crystal & space group & case & functional & remark & result \\
\hline
AlBAs2 & P3m1 & - & r2SCAN meta-GGA & - & average DOS within approximately ±0.2 eV of the Fermi level 0.278 states/eV per atom \\
SnH₄ (tin(IV) hydride) & Cmcm & - & DFT (PBEsol) & - & average DOS within approximately ±0.2 eV of the Fermi level 0.150 states/eV per atom \\
rock-salt yttrium monoselenide & Fm-3m & - & DFT (PBEsol) & - & average DOS within approximately ±0.2 eV of the Fermi level 0.490 states/eV per atom; Fermi velocity averaged over the Fermi surface 8.541 10⁵ m/s; direction-averaged ωp 6.536 eV; product of resistivity and electron mean free path, averaged over directions 10.39 10⁻¹⁶ Ω m² \\
PtGeO₂ & R-3m & - & r2SCAN meta-GGA & - & average DOS within approximately ±0.2 eV of the Fermi level 0.372 states/eV per atom; Fermi velocity averaged over the Fermi surface 4.814 10⁵ m/s \\
HfTi2IrSi4 & Pm & +2.4% biaxial strain in the (001) plane, other dimensions held & DFT (PBEsol) & - & average DOS within approximately ±0.2 eV of the Fermi level 0.520 states/eV per atom \\
TiSSe & - & free-standing 2D crystal, uniaxially strained in-plane by +2.4%, normal to a shortest lattice vector & SCAN & doubtful & average DOS within approximately ±0.2 eV of the Fermi level 0.127 states/eV per atom \\
CuGaOS & P3m1 & - & DFT (PBE) & - & average DOS within approximately ±0.2 eV of the Fermi level 0.293 states/eV per atom; Fermi velocity averaged over the Fermi surface 3.787 10⁵ m/s \\
NbSTe & R3m & - & r2SCAN+D3(BJ) & - & average DOS within approximately ±0.2 eV of the Fermi level 0.992 states/eV per atom; Fermi velocity averaged over the Fermi surface 2.048 10⁵ m/s \\